First-principles data

We ran HSE06-D3(BJ)//r²SCAN+rVV10 with a ωB97M-V cluster correction on the etch step (*O)2SiF2 + HF(g) → (*O)SiF3 + *OH (HF breaking the Si-O back bond) on F-terminated α-quartz SiO2(0001) (9.7 F/nm²) (1.44 nm² cell) (remark: r2SCAN+rVV10 missed its lab check on barriers) and found that its barrier height ΔE‡ above the adsorbed pre-reaction complex is 1.26 eV, its TS energy relative to isolated reactants is 1.01 eV and its activation energy of the reverse reaction is 1.02 eV. We ran r²SCAN+rVV10 on a free-standing (100) slab of tetragonal (P42/nmc) HfO2 with 8 cation layers (indexed on a 3.6 × 3.6 × 5.2 Å cell, with 3 × (O replaced by NH) on each face per 37 Å² cell) (remark: not checked against measurements; it may have no barrier to the lower form; rough, as the bare film leaves this phase; only metastable) and found that its reaction energy relative to the bare film per O replaced by NH, with NH3 consumed and H2O released (negative if favorable) is 1.111 eV. We ran ωB97M-V/SMD//B3LYP-D4 on the aqueous cleavage of the Hf-O bond of Hf(OH)3-OHf(OH)3 (a cluster model of HfO2) by HF2⁻ (1 further explicit water, etchant at 1 mol/L, a path on which the metal first binds the new group) (remark: this method missed its lab check; the metal has fewer neighbors than in many solids, so may react far more easily than its film; the metal may hold too few waters; with so few waters the separated reactants lie too high, so the etchant seems too reactive; ωB97M-V's barriers on metals are below measured ones; forms with a further bridge, which can be much lower, were left out) and found that its ΔG‡(25 °C, largest rise from reactants or any earlier minimum) is 63.0 kJ/mol and its log10(k_Eyring/s⁻¹) per bond at 25 °C with 1 mol/L etchant is 1.8. When the gas-phase reaction HfI4 + Si(OH)(CH3)(OSiH3)2 → Hf(OSi(CH3)(OSiH3)2)I3 + HI (second reactant: a molecular model of a silanol beside a methyl; surface modeled: a low-k organosilicate) is calculated with PBE0-D3(BJ)//ωB97X-D3(BJ) (remark: not checked against measurements), the Δ_rH(298 K) is -34.7 kJ/mol. We ran r²SCAN+rVV10 on the reaction Al* + TiCl4(g) → [1 Ti in Al's place, with 1 Cl adsorbed]* + AlCl3(g) at a top Al atom (originally bonded to 3 O) on bare a-Al2O3 slab (1.11 nm² cell) (remark: not checked against measurements; one patch of a glass that a learned potential made) and found that its ΔE_rxn of the conversion is -0.56 eV. When Mg at an interstitial site (Mg(i)) in carbon [#227] (neutral) is calculated with HSE06 (partly with r²SCAN force constants) + T-matrix and Boltzmann transport (remark: the same calculation in r2SCAN missed its lab check; rough, as it's largely extrapolated to long waves; from a small supercell, whose images affect the defect strongly), the lattice thermal conductivity (LTC) with 1 × 10^21 defects/cm^3 at T = 300 K is 210 W m-1 K-1. We ran PBEsol on HSE06 geometries on C at an interstitial site (C(i)) in aluminum nitride (charge +1, spin 1/2, about Cs symmetry, nucleus: Al with 3 N at 1.85 to 1.86 Å and 1 C at 1.95 Å, 2.72 Å from the atom with the most spin, mean of 2 alike) and found that its ²⁷Al C_Q is 9.22 MHz and its Voronoi spin population of the atom is 0.065 electrons. When a (111) MgO/BeO superlattice in the rock-salt structure (4 and 2 cation planes in turn, stress-free, space group P1, pseudocubic axes a ≤ b ≤ c) is calculated with PBEsol on r²SCAN+rVV10 geometries (remark: not checked against measurements; the rock-salt cell is partly reconstructed; functionals give different space groups), the ⟨Z*_aa⟩ of O is -1.90 e, the average Born dynamical charge of O along b is -1.90 e and the average c-axis Born charge of oxygen is -1.94 e. We ran PBE0-D3(BJ)//ωB97X-D3(BJ) on gaseous PdCp (name: (cyclopentadienyl)palladium) (remark: not checked against measurements; a structure keeps a stray imaginary mode) and found that its vertical IP is 6.85 eV, its adiabatic ionization potential is 6.83 eV, its E(neutral) − E(anion) with both at the neutral equilibrium geometry is 0.80 eV and its adiabatic electron affinity (AEA) for forming the rearranged anion is 1.29 eV. We ran PBEsol + Boltzmann transport with a constant mean free path on Li2PtGa [F-43m] (r2SCAN structure) (remark: not checked against measurements) and found that its three-axis-averaged transverse orbital Δρ/ρ(0) at Bℓ = 100 T nm (ℓ the mean free path) is 0.36 %, its three-axis-averaged transverse orbital Δρ/ρ(0) at Bℓ = 1000 T nm (ℓ the mean free path) is 16 %, its orbital contribution to the longitudinal magnetoresistance at Bλ = 100 T nm, averaged over x, y and z is 0.21 % and its orbital contribution to the longitudinal magnetoresistance at Bλ = 1000 T nm, averaged over x, y and z is 7.1 %. When the reaction SnH3* → SnH* + H2(g) (elimination from an adsorbed fragment; the group's H leaves with one of its own H atoms) at the two atoms of one dimer (Ge-SnH3 and Ge-H) on otherwise hydrogen-terminated Ge(001) 2x1 surface (2.56 nm² cell) is calculated with RPBE//r²SCAN+rVV10 (remark: not checked against measurements; a higher saddle may lie on the way; a lower path may exist; the surface rearranged as it relaxed), the forward activation energy is 1.26 eV and the reverse barrier from the adsorbed products is 0.94 eV. We ran r²SCAN on r²SCAN+rVV10 geometries on a Cl atom (in ClMoO2; bonded to Mo, and to Y of the surface) of reacted MoO2Cl2 (split into ClMoO2 (on O and Y) and Cl (on Y)) on clean bixbyite Y2O3(111) surface (coverage 0.52 per nm²) (remark: other products may be lower) and found that its ground-state Bader charge of Cl is -0.65 e, its Bader charge of Cl with the core hole (hole charge included) is 0.04 e and its change in adsorbate Bader electron population from the ground state to the core-hole state (overestimates electron transfer) is 0.27. When the reaction 2 RuCp2(g) + 3 SiH3CH3(g) → Ru2Si3(s) + 23/2 C2H2(g) + 15/2 H2(g) is calculated with optB88-vdW//rev-vdW-DF2 (remark: this method missed its lab check, putting depositions too far uphill), the ΔE_rxn (electronic) is 23.15 eV, the ΔG at 200 °C with each gas at 1 bar is 11.57 eV, the ΔG at 300 °C with each gas at 1 bar is 9.50 eV and the ΔG at 400 °C with each gas at 1 bar is 7.40 eV. We ran transition-state theory on CCSD(T)//PBE0-D3(BJ) on the gas-phase reaction Zr(NMe2)3(O2CH) → ZrH(NMe2)3 + CO2 (remark: not checked against measurements; the saddle lies below the separated products) and found that its decadic logarithm of k∞ in s⁻¹ at a temperature of 200 °C is -7.5, its decadic logarithm of k∞ in s⁻¹ at a temperature of 300 °C is -3.8 and its decadic logarithm of k∞ in s⁻¹ at a temperature of 400 °C is -1.3. When layered hexagonal (held flat) ZnO (clamped to the wurtzite phase's (0001) plane at +1% biaxial strain) is calculated with HSE06 on r²SCAN+rVV10 geometries (remark: this method missed its lab check), the calculated VBM–CBM gap is 2.86 eV. We ran r²SCAN+rVV10 on the band of the less bonded N-H stretch of hydrogen-bonded NH2 bonded to Ga (3 modes per cell) on GaN(0001), with NH2 on three in four of the top Ga atoms and NH3 on the rest (1.0 nm² cell) (remark: the slab has an unscreened polarization field) and found that its intensity-weighted band centre (harmonic) is 3481 cm-1 and its harmonic frequency of the deuterated isotopologue (D replacing H) is 2549 cm-1. We ran r²SCAN on tantalum metal [#229] (in biaxial tension in (100), equal strains in the plane, free along its normal) and found that its out-of-plane strain at 5% biaxial strain is -6.9 %, its out-of-plane strain at 6% biaxial strain is -7.9 %, its out-of-plane strain at 8% biaxial strain is -9.4 %, its out-of-plane strain at 10% biaxial strain is -10.4 %, its out-of-plane strain at 12% biaxial strain is -11.5 % and its out-of-plane strain at 14% biaxial strain is -12.6 %. We ran r²SCAN-D4//ωB97X-D3(BJ) on the gas-phase ion-pair formation e⁻ + BHEt2 → BHEt⁺ + C2H5⁻ + e⁻ (remark: not checked against measurements) and found that its thermochemical onset at 0 K is 11.37 eV. We ran ωB97X-D3(BJ) on the gas-phase reaction between MoF5 and SiH3 yielding MoF4 and SiH3F by abstraction and found that its Mo–F interatomic distance for the bond that reacts in the first reactant is 1.81 angstrom, its Mayer bond order of the reacting Mo-F bond in the first reactant is 0.96 and its Hirshfeld charge of Mo in the first reactant is 1.08 e. When bis(ethylcyclopentadienyl)ruthenium adsorbed on a full inhibitor layer of butanethiol (bound by BuSH → C4H9S* + ½ H2; 5.7 per nm²), less one molecule per cell, on bare Ru(0001) (1.57 nm² cell) is calculated with r²SCAN+rVV10, the closest H···H contact between the adsorbed molecule and the inhibitor layer is 2.15 angstrom, the h(Ru) of the precursor above the uppermost heavy atom of the unperturbed layer is 2.0 angstrom and the Bader charge of the adsorbate is 0.01 e. We ran HISS on a regular Si-Si bond with added F near the interface of SiO2 on Si(001) (0.2 Å into the amorphous SiO2 from interface 2) (remark: one site in one model; a metastable level in HSE06; the passivant doesn't stay bonded at the defect; the same calculation in HSE06 missed its lab check) and found that its thermodynamic transition level ε(+1/0) relative to the Si valence band maximum is 1.07 eV and its thermodynamic transition level ε(0/-1) relative to the Si valence band maximum is 0.71 eV. When TiO2:Ge (rutile, 1 Ge_Ti in 8 f.u.) ((101) film clamped to the lattice of RuO2, space group P-1) is calculated with DD-PBE0 on r²SCAN+rVV10 geometries (remark: not checked against measurements), the calculated VBM–CBM gap is 3.15 eV. We ran rev-vdW-DF2 on Rh(cyclo[CCH2CH2CHCHCH2CH2CH])(EtCp) adsorbed on Rh(211) (remark: this method missed its lab check) and found that its formation energy referenced to solid Rh and gas-phase CH4 and H2 is 11.93 eV. We ran r²SCAN on F on O's site next to a vacancy of Hf in HfSiO4 [I41/amd] (in its lowest form at each charge) (remark: not checked against measurements) and found that its lowest principal elastic dipole moment at charge -1 and E_F = E_v (positive sign: defect expands the lattice) is -1.7 eV, its intermediate principal value of the force dipole tensor (elastic dipole, positive for dilation of the crystal) in the -1 charge state, E_F at the valence band top is 8.1 eV and its P_max(q = -1, E_F = E_VBM), largest eigenvalue of the elastic dipole tensor (positive = expansion) is 14.7 eV. When atomic H adsorbed on Al/Ni-terminated NiAl(110) precovered with 7.5 Cl per nm² (0.94 nm² cell) is calculated with rev-vdW-DF2, the shortest H–Ni bond length between adsorbate and surface is 1.56 angstrom. We ran rev-vdW-DF2 on the reaction Mo(N(CH3)2)* → Mo(CH3NCH2)* + H* on Si-terminated Mo3Si(110) (remark: this method puts whole depositions too far uphill) and found that its reaction energy at infinite separation of the adsorbed species is 0.37 eV. When gaseous InMe2(nPr) is calculated with PBE0-D3(BJ), the closest In-C separation between the central atom and its ligands is 2.168 angstrom, the r_max(In–C), central atom to ligand is 2.177 angstrom, the IAO atomic charge at the In centre is 0.97 e and the QTAIM charge on the central In is 1.22 e. We ran optB88-vdW//rev-vdW-DF2 on the reaction SiCl3OC(CH3)(CHC(CH3)(O))* → SiCl2OC(CH3)(CHC(CH3)(O))* + Cl* on Si-terminated MnP-type RhSi(011) (axes b < a < c) (remark: the same calculation in rev-vdW-DF2 missed its lab check) and found that its transition-state energy referenced to the vapour-phase reactant is -1.42 eV. When the reaction C2H2(g) → C2H2* (addition to dangling bonds; one C atom bonds to each site) at the two atoms of one dimer (bare Ge and bare Ge) on clean Si(001)-(2×1) (2.36 nm² cell) is calculated with r²SCAN+rVV10, the TS bond distance C-Ge, shorter of the two bonds formed in the reaction is 2.11 angstrom, the distance between C and Ge at the transition state, the longer of two bonds the reaction forms is 2.92 angstrom and the lower bound on ν‡ (imaginary mode, absolute value) is 197 cm-1. When an O atom (bonded to 1 In and 2 Ga at 1.85 to 2.08 Å) in amorphous In-Ga-Zn oxide (In:Ga:Zn = 2:2:1) (defect-free, quenched sample 4) is calculated with LAK on r²SCAN geometries (remark: such values missed their lab check; a learned potential made the glass), the ¹⁷O C_Q is 2.44 MHz. When Mg-doped m-ZrO2 (P21/c), 3.12 cat% Mg, with 1.56% compensating O vacancies (clamped to the polar phase's (001) plane at -3% biaxial strain, in its own lowest orientation, one quasi-random Zr31MgO63 cell) is calculated with LDA (remark: not checked against measurements), the ΔE vs. polar Pca21 film is -22.7 meV per formula unit. We ran harmonic transition-state theory on rev-vdW-DF2 on the decomposition of surface-bound BH3 to surface-bound BH2 and H on Mo(110) with 2.9 coadsorbed (CH3)3CN per nm² (1.75 nm² cell) (remark: this method missed its lab check on clean surfaces' barriers; the barrier may be too high, as the path starts above the reactants' lowest state) and found that its log10 k_fwd (s⁻¹) at 200 °C is 9.8, its log10 k_fwd (s⁻¹) at 300 °C is 10.5, its log10 k_fwd (s⁻¹) at 400 °C is 11.0 and its log10 of the reverse rate constant in s⁻¹ at 300 °C, per site at unit coverages is 7.0.